In3GaAl8As12 in Cm, No. 8; r2SCAN-L (remark: doubtful: it includes the strain energy of another functional's geometry); heat of formation: -0.52 eV per atom
NbSnTeS2Se in Cm, No. 8; LDA (remark: doubtful: it includes the strain energy of another functional's geometry); heat of formation: -0.54 eV per atom
Pd8Cd5Au3Bi2 in Cm, No. 8; r²SCAN; heat of formation: -0.25 eV per atom
La2Al2Ge in Cmcm, No. 63; PET-OMat-S (machine-learned potential); heat of formation: -0.65 eV per atom
Sn4BiTe5 in I4/m, No. 87; GGA-PBEsol; heat of formation: -0.23 eV per atom
Cs4Pd2TeSe3 in Pm, No. 6; MACE-MPA-0 (machine-learned potential); heat of formation: -0.87 eV per atom
ZrTaAu8 in Cmmm; rev-vdW-DF2; heat of formation: -0.17 eV per atom
CuAsO4 in I4_1md, No. 109; GGA-PBEsol; heat of formation: -0.83 eV per atom
Mg4Zn3CdS8 in P1, No. 1; PET-OMat-S (machine-learned potential); heat of formation: -1.09 eV per atom
SrCuBiS3 in P2_1/m, No. 11; MACE-MPA-0+D3(BJ) (machine-learned potential); heat of formation: -1.03 eV per atom
AlGa2N3 in Cmc21; GGA-PBEsol; heat of formation: -0.92 eV per atom
Au4In4Te7Se in Cm, No. 8; MACE-MPA-0+D3(BJ) (machine-learned potential); heat of formation: -0.18 eV per atom
MgLu3Rh3ZnCu in Pm, No. 6; r²SCAN; heat of formation: -0.67 eV per atom
Cd3Hg2S4Te in Imm2, No. 44; HSE06; heat of formation: -0.53 eV per atom
Mo3Ag in Cmmm; GGA-PBEsol; heat of formation: 0.23 eV per atom
CaTaGe in P4/nmm; PET-OMat-S (machine-learned potential); heat of formation: -0.41 eV per atom
Ca2Y4Ag3 in Amm2, No. 38; GGA-PBEsol; heat of formation: -0.13 eV per atom
Hg3ZnSe4 in I-42m, No. 121; HSE06; heat of formation: -0.44 eV per atom
AgZnCdAlS4 in I-4, No. 82; r²SCAN; heat of formation: -0.92 eV per atom
Pt3Pd3Ge2Si in P-6, No. 174; LDA (remark: doubtful: it includes the strain energy of another functional's geometry); heat of formation: -0.57 eV per atom
SrAg2SbAs in P4/nmm; GGA-PBEsol; heat of formation: -0.45 eV per atom
Ca5Au4In in P4/mmm, No. 123; PET-OMAD-S (machine-learned potential); heat of formation: -0.70 eV per atom
Ti2STe3 in Pm, No. 6; rVV10; heat of formation: -0.85 eV per atom
Au8Ge in I4/mmm, No. 139; GGA-PBEsol; heat of formation: 0.03 eV per atom
ZnInSiN3 in Cc; r²SCAN; heat of formation: -0.62 eV per atom
Ta5RhPt4 in P4/mmm, No. 123; r2SCAN+SOC (remark: doubtful: it includes the strain energy of another functional's geometry); heat of formation: -0.64 eV per atom
ScRu2P2 in I4/mmm, No. 139; r2SCAN-L (remark: doubtful: it includes the strain energy of another functional's geometry); heat of formation: -0.91 eV per atom
RuRhCo3 in Cm; GGA-PBEsol; heat of formation: 0.10 eV per atom
Fr2HgF2Cl2 in I4/mmm, No. 139; r²SCAN; heat of formation: -2.02 eV per atom
YbHg3 in P63/mmc; r²SCAN (remark: doubtful: two programs disagree under PBEsol); heat of formation: -0.54 eV per atom
Pd2Co8Ni in C2/m; r²SCAN; heat of formation: 0.02 eV per atom
CaMgPt2Al in I-4m2; PET-OMat-S (machine-learned potential); heat of formation: -0.90 eV per atom